DFT results

Y2FeSn4 in Amm2, No. 38 | DFT (r2SCAN) | shear modulus G 28 GPa | Young's modulus (Y) 74 GPa
PrCu3ScTc3O12 in R-3, No. 148 | r2SCAN+U+rVV10 | volume per atom 10.8 A^3/atom
cadmium polonide (CdPo) in Pnnm, No. 58, (100) facet | DFT (r2SCAN) | surface energy σ 0.14 J m-2
TiSeF8 in P21/c, No. 14 | DFT (r2SCAN) | density ρ 3.06 g/cm³ | decomposition energy ΔEd (compound minus competing phases) -11 meV atom⁻¹ | cohesive energy (E_coh) 4.15 eV atom⁻¹